{"formula": "monoclinic zirconia", "sg": "P2_1/c", "case": "nitrogen-chlorine pair (NO–ClO), charge +1, spin 1/2, on the O site with 3 Zr at a mean 2.09 Å and the O site with 3 Zr at a mean 2.09 Å, about C1 symmetry, nucleus: Zr with 5 O at 2.05 to 2.19 Å, 1 N at 2.23 Å and 1 Cl at 2.45 Å, 2.23 Å from the atom with the most spin", "xc": "r2SCAN on HSE06 geometries", "remark": "this charge is never the stable one; the isotropic part is numerically unsure by about 3 MHz; the isotropic part lacks core polarization; in a test radical the isotropic part was over 25% off the all-electron value", "isotropic ⁹¹Zr HFCC [MHz]": 11.2}